Simulation summary

Sb_Ge at a Ge dangling-bond site backed by three Ge atoms near the Ge(001)/GeO$_{2}$ interface (1.4 Å into the Ge from interface 2) was studied in TASK (remark: one site in one model; shallow levels aren't counted), where its stable charge with the Fermi level at the VBM of Ge equals 0.00 e and its stable charge with the Fermi level at the CBM of Ge equals -2 e.